First-principles data

Task: estimate the HISS result for Ge substituting for As (8-fold site) in Sr2Ag4SbAs3 in C222 (1 in 9).
Answer: DOS within ~0.4 eV of E_F 0.199 states/eV per atom

Q: What does HISS give for Au8Ag3 in C2/m?
A: The DOS within ~0.4 eV of E_F is 0.222 states/eV per atom.